At the HSE06 + SOC level, monoclinic GaBa$_2$SbO (P2$_1$/m) shows an undoped electrical conductivity over relaxation time along the best-conducting direction at 300 K of 0.00019 ×10¹⁸ per Ω m s, an undoped electrical conductivity over relaxation time along the best-conducting direction at 600 K of 0.068 ×10¹⁸ per Ω m s, an undoped electrical conductivity over relaxation time along the best-conducting direction at 900 K of 0.61 ×10¹⁸ per Ω m s, a σ$_2$/τ (undoped, 300 K) of 0.00010 ×10¹⁸ per Ω m s, a σ$_2$/τ (undoped, 600 K) of 0.037 ×10¹⁸ per Ω m s and a σ$_2$/τ (undoped, 900 K) of 0.32 ×10¹⁸ per Ω m s.

According to HSE06 + SOC, monoclinic SbAsTe$_3$ (C2/m) has an undoped electrical conductivity over relaxation time along the best-conducting direction at 300 K of 0.0049 ×10¹⁸ per Ω m s, an undoped electrical conductivity over relaxation time along the best-conducting direction at 600 K of 0.38 ×10¹⁸ per Ω m s, an undoped electrical conductivity over relaxation time along the best-conducting direction at 900 K of 2.1 ×10¹⁸ per Ω m s, a σ$_2$/τ (undoped, 300 K) of 0.0030 ×10¹⁸ per Ω m s, a σ$_2$/τ (undoped, 600 K) of 0.25 ×10¹⁸ per Ω m s and a σ$_2$/τ (undoped, 900 K) of 1.6 ×10¹⁸ per Ω m s.

At the r2SCAN + SOC level, conduction-band electrons in tungsten aluminium boride MAB phase (remark: The undoped crystal's own electrons and holes change the coefficient by 10 μV/K or more up to 10²¹ per cm³ at 300 K, up to 10²¹ at 600 K and up to 10²¹ at 900 K, and the second set's often at heavier doping and lower temperature too. Those values hang on the overlap, and on giving electrons and holes the same relaxation time. r2SCAN can close a real gap. HSE06 gives these bands no gap) shows a Seebeck coefficient at 900 K and a carrier concentration of 1e+18 cm⁻³ of -20 uV/K, a Seebeck coefficient at 900 K and a carrier concentration of 1e+19 cm⁻³ of -21 uV/K, a Seebeck coefficient at 900 K and a carrier concentration of 1e+20 cm⁻³ of -21 uV/K and a Seebeck coefficient at 900 K and a carrier concentration of 1e+21 cm⁻³ of -27 uV/K.

At the r2SCAN level, orthorhombic barium metagermanate (remark: signs depend on the cell's orientation) shows an ionic contribution to the Pockels coefficient r$_{63}$ of 0.83 pm/V, an ionic contribution to the Pockels coefficient r$_{52}$ of 0.33 pm/V and an ionic contribution to the Pockels coefficient r$_{41}$ of 0.21 pm/V.

At the r2SCAN level, YZrO3 (C2) (at 300 K) shows a lattice heat conductivity of 2.7 W/(m·K), a lattice thermal conductivity κ$_l$ in the absence of isotopic disorder of 2.7 W/(m·K), a polycrystalline lattice thermal conductivity (100 nm grain size) of 2.0 W/(m·K), a lattice thermal diffusivity of 1.1 mm²/s, a volumetric heat capacity at constant volume of 2.41 MJ/(m³ K) and a heat-capacity-weighted anharmonic phonon linewidth as a percentage of frequency of 3.8.

According to r2SCAN, rhombohedral Cr$_2$BaK$_2$O$_8$ (R-3m) has a mass-specific isochoric heat capacity at 298 K of 0.552 kJ/(kg K).

At the r2SCAN+U and HSE06 level, rhombohedral CrNb$_3$P$_6$O$_{24}$ (R3) shows a wavenumber ν̃ of the most intense IR line of 913 cm^-1, an integrated IR intensity (strongest peak) of 15125 km/mol, a total IR intensity of 54439 km/mol and a maximum polar-mode LO frequency ω$_{LO}$ of 1298 cm^-1.

According to r2SCAN, trigonal Ga$_2$InF$_9$ (P321) (remark: signs depend on the cell's orientation) has a second-order nonlinear coefficient d$_{11}$ of 0.17 pm/V.

According to r2SCAN, BaSm2PtO5 (P4/mbm) (at 600 K) has a median phonon mean free path for heat conduction of 4.0 nm, a median group velocity v$_g$ of the heat carriers of 2.4 km s⁻¹ and a median lifetime of the phonons responsible for heat conduction of 2.0 ps.

According to r2SCAN, tetragonal HfZnCu$_2$S$_4$ (I-42m) has a static relative permittivity of 10.

According to r2SCAN, rhombohedral SrPtB$_2$O$_6$ (R-3) (temp. 600 K) has an a-axis lattice thermal conductivity of a single 100 nm grain of 4.6 W/(m·K), a b-axis κ$_{ph}$ within one 100 nm crystallite of 4.6 W/(m·K) and a lattice thermal conductivity κ$_L$ of an individual 100 nm crystallite along the c axis of 1.9 W/(m·K).

At the r2SCAN+rVV10 level, monoclinic C$_6$H$_2$NF$_5$ (Cc) (remark: without LO-TO splitting) shows a highest optical phonon frequency at Γ of 3672 cm^-1.